Calculated properties

ordered Cu<sub>2</sub>ZrTe<sub>2.5</sub>S<sub>0.5</sub> (Cm, monoclinic) (+4.5% biaxial (001) strain at constant perpendicular cell length) was studied in PET-OMAD-S (machine-learned potential), where its energy difference ΔE with respect to the unstrained lattice equals 32.29 meV per atom and its mean in-plane stress σ<sub>∥</sub> (positive = tensile) equals 4.459 GPa.

Within EAM (force field), L12 Fe<sub>3</sub>Pt (-0.5% equibiaxial strain in (111)) is found to have an energy difference ΔE with respect to the unstrained lattice of 0.562 meV per atom and a mean in-plane stress σ<sub>∥</sub> (positive = tensile) of -1.528 GPa.

Within MACE-MPA-0+D3(BJ) (machine-learned potential), ordered Sc<sub>0.125</sub>Al<sub>0.75</sub>Ga<sub>0.125</sub>N (P3m1, trigonal) (uniaxial [0001] strain of +3.6%, laterally clamped) is found to have an energy difference ΔE with respect to the unstrained lattice of 13.29 meV per atom and a σ<sub>uniaxial</sub> (tensile > 0) of 10.85 GPa.

Cs<sub>2</sub>NiRh<sub>2</sub>S<sub>4</sub> (Cmme, orthorhombic) (-0.8% equibiaxial strain in (001)) was studied in r2SCAN, where its energy difference ΔE with respect to the unstrained lattice equals 0.786 meV per atom and its mean in-plane stress σ<sub>∥</sub> (positive = tensile) equals -0.492 GPa.

InS<sub>3</sub>Si (P-31m, trigonal) (ε_[1-100] = +3%, uniaxial) was studied in rev-vdW-DF2, where its energy difference ΔE with respect to the unstrained lattice equals 5.703 meV per atom and its σ<sub>uniaxial</sub> (tensile > 0) equals 2.721 GPa.

Within r2SCAN, AlIn<sub>5</sub>P<sub>4</sub>Sb<sub>2</sub> (Cm, monoclinic) (ε_[010] = +1%, uniaxial) is found to have an energy difference ΔE with respect to the unstrained lattice of 0.708 meV per atom and a σ<sub>uniaxial</sub> (tensile > 0) of 0.825 GPa.

eta-AuSn4 (Ccce) (+4.5% shear strain between [100] and [010]) was studied in r2SCAN (remark: doubtful), where its energy difference ΔE with respect to the unstrained lattice equals 1.587 meV per atom.

Within MEAM (force field), Co<sub>2</sub>Cr (Cmcm, orthorhombic) (-1% equibiaxial strain in (001)) is found to have an energy difference ΔE with respect to the unstrained lattice of 1.723 meV per atom and a mean in-plane stress σ<sub>∥</sub> (positive = tensile) of -2.482 GPa.

Co<sub>3</sub>V (P6<sub>3</sub>/mmc, hexagonal) (-3% biaxial (10-10) strain at constant perpendicular cell length) was studied in MEAM (force field), where its energy difference ΔE with respect to the unstrained lattice equals 28.47 meV per atom and its mean in-plane stress σ<sub>∥</sub> (positive = tensile) equals -14.58 GPa.

Ag<sub>3</sub>AlLa<sub>2</sub> (Fmmm, orthorhombic) (strained +4.5% in shear between [001] and [010]) was studied in PET-OMat-S (machine-learned potential), where its energy difference ΔE with respect to the unstrained lattice equals 3.755 meV per atom and its shear stress τ equals 1.103 GPa.

Within PET-OMAD-S (machine-learned potential), ordered Sn<sub>0.8</sub>Ge<sub>0.2</sub>Te (I4/mmm, tetragonal) (uniaxial [001] strain of +3%, laterally clamped) is found to have an energy difference ΔE with respect to the unstrained lattice of 9.061 meV per atom and a σ<sub>uniaxial</sub> (tensile > 0) of 3.073 GPa.

Within MACE-MPA-0 (machine-learned potential), BeCuGaSe<sub>3</sub> (Cc, monoclinic) (+1% equibiaxial strain in (001)) is found to have an energy difference ΔE with respect to the unstrained lattice of 1.720 meV per atom and a mean in-plane stress σ<sub>∥</sub> (positive = tensile) of 1.295 GPa.

Within PBEsol, GaSiSnY (P4/mmm, tetragonal) (+1% equibiaxial strain in (110)) is found to have an energy difference ΔE with respect to the unstrained lattice of 1.699 meV per atom and a mean in-plane stress σ<sub>∥</sub> (positive = tensile) of 1.365 GPa.

Within LAK, Hg<sub>5</sub>MgSeTe<sub>5</sub> (P3m1, trigonal) (ε_[1-100] = -1.5%, uniaxial) is found to have an energy difference ΔE with respect to the unstrained lattice of 0.877 meV per atom and a σ<sub>uniaxial</sub> (tensile > 0) of -0.533 GPa.

ordered Sn<sub>0.5</sub>Si<sub>3.5</sub>Ge<sub>3</sub>C (R3m, rhombohedral) (-1.6% equibiaxial strain in (0001)) was studied in r2SCAN, where its energy difference ΔE with respect to the unstrained lattice equals 7.168 meV per atom and its mean in-plane stress σ<sub>∥</sub> (positive = tensile) equals -3.721 GPa.

Within PET-OMat-S (machine-learned potential), Ga<sub>2</sub>In (I4/mmm, tetragonal) (+3% biaxial (001) strain at constant perpendicular cell length) is found to have an energy difference ΔE with respect to the unstrained lattice of 11.14 meV per atom and a mean in-plane stress σ<sub>∥</sub> (positive = tensile) of 2.455 GPa.